DFT results

Task: estimate the HSE06 on r2SCAN geometries result for an O atom (bonded to 2 In, 1 Ga and 1 Zn; 3.92 Å from the defect) at interstitial H (charge -1; as a hydroxyl; nearest metals Zn at 2.4 Å, In at 2.6 Å, Zn at 2.6 Å, In at 2.7 Å and Zn at 2.9 Å) in amorphous In-Ga-Zn oxide (In:Ga:Zn = 5:1:3) (remark: such values missed their lab check; a learned potential made the glass; it may ionize in a larger cell; metals trap two of the electrons, and in HSE06 such forms are almost never as stable as charge +1; includes a lasting rearrangement of the glass).
Answer: quadrupole coupling C_Q of ¹⁷O -1.84 MHz

Task: estimate the HSE06 result for one Cl atom replacing one O atom in amorphous In-Ga oxide (In:Ga atomic ratio 1:1) (on a threefold O site with Ga (1.84, 1.86 Å) and In (2.08 Å) neighbors in the defect-free host, Fermi energy at the conduction band edge, with respect to ½Cl2 and ½O2) (remark: a learned potential made the glass; not checked against measurements; one site in one model; the ion has left its site, so it's more like an interstitial near a neutral vacancy).
Answer: formation energy (charge -1) 4.07 eV

Task: estimate the r²SCAN result for a Zn atom (bonded to 3 O; to 4 O without the defect; 2.22 Å from the defect) at an O vacancy (charge 0; the missing O was bonded to 2 In and 3 Zn; nearest metals Zn at 1.7 Å, In at 2.0 Å, Zn at 2.2 Å, Zn at 2.6 Å and In at 2.6 Å) in amorphous indium-zinc oxide (1:1 In:Zn) (remark: such values missed their lab check; a learned potential made the glass; the sign means little, as η is near 1).
Answer: quadrupole coupling C_Q of ⁶⁷Zn 43.8 MHz and field-gradient asymmetry η 0.97

Task: estimate the ωB97M(2)//PBE0-D3(BJ) result for the gas-phase reaction SnH3(OtBu) → SnH2 + tBuOH (remark: not checked against measurements).
Answer: activation enthalpy at 298 K (one step) 196.8 kJ/mol

Q: What does r2SCAN with HSE06 band edges give for Fe on In's site in wurtzite InN (P63mc) (with chemical potentials relative to the elements of -0.05 eV for Fe and 0 eV for In) (remark: an unsure finite-size correction; not checked against measurements)?
A: The formation energy with Fermi level at valence band top (charge +3) is -0.12 eV, the formation energy with Fermi level at valence band top (charge +2) is -0.03 eV, the formation energy with Fermi level at valence band top (charge +1) is 0.16 eV, the formation energy with Fermi level at valence band top (charge 0) is 0.59 eV and the formation energy with Fermi level in mid gap is 0.50 eV.

Q: What does RPBE give for the bcc Mo(110) / 15.5 O atoms per nm² / hcp Ru(0001) junction (stacking from bottom to top, 14:15 coincidence cell, strain ≤ 1.4%, close-packed rows rotated by 11° from one crystal to the next) (remark: the same calculation in r2SCAN missed its lab check; an idealized interface; a lower structure may exist)?
A: The work of separation (at the weakest cut) is 0.71 J/m².

Q: What does r²SCAN give for Zn(i) migration in α-quartz silica (P3_221) (path: the lowest for long-range travel along one line, charge 0) (remark: a rival form or path lies close; not checked against measurements)?
A: The migration barrier at a hydrostatic volume change of -1.5% is 0.174 eV, the migration barrier at a hydrostatic volume change of +1.5% is 0.122 eV, the migration barrier at -2% biaxial strain in the (001) plane is 0.263 eV, the migration barrier at +2% biaxial strain in the (001) plane is 0.069 eV, the migration barrier at -1% strain under uniaxial stress along [100] in the most favourable orientation is 0.166 eV and the migration barrier at +1% strain under uniaxial stress along [100] in the most favourable orientation is 0.137 eV.

Task: estimate the HSE06 ΔSCF on r2SCAN+rVV10 geometries result for a Cl atom (bonded to Al; accepting 2 H bonds from O) of intact adsorbed AlMe2Cl on hydroxyl-terminated MgO(111) with 13.1 bridging OH groups per square nanometer (adsorbed at a surface density of 1.09 × 10¹⁴ per cm²) (remark: its lab check passed, but had no case like this).
Answer: core-level Cl 2p3/2 binding energy (from the vacuum level of the adsorbate-free surface, calibrated to one measured line) 201.73 eV